formula	space group	case	method	remark	result
monoclinic HfO₂	P2₁/c	defect pair of Mg substituting for Hf and Ti substituting for Hf, total spin moment of 0 μB in the -2 charge state and 1 μB in the -3 charge state	DD-r²SCAN + one-dimensional multiphonon theory with HSE06 coupling	the pair isn't bound at some charges; such values missed their lab check badly, and real capture can be far faster	direct MPE electron capture cross section at 300 K (initial charge -2) 1.8e-20 cm²
β-SiC	-	B substituting for C, total spin moment of 1 μB in the 0 charge state and 0 μB in the -1 charge state	r²SCAN + one-dimensional multiphonon theory with HSE06 coupling	from an extrapolated curve; near or past the s-wave limit, so it only shows fast capture; such values missed their lab check badly, and real capture can be far faster	direct NMP hole capture cross section, 300 K, charge state -1 2.3e-13 cm²
diamond cubic Si	-	defect pair of a substitutional B atom and a substitutional Ga atom, total spin moment of 0 μB in the 0 charge state and 1 μB in the -1 charge state	DD-r²SCAN + one-dimensional multiphonon theory with HSE06 coupling	the spin is unsure; from an extrapolated curve; near or past the s-wave limit, so it only shows fast capture; such values missed their lab check badly, and real capture can be far faster	direct NMP hole capture cross section, 300 K, charge state -1 1.4e-12 cm²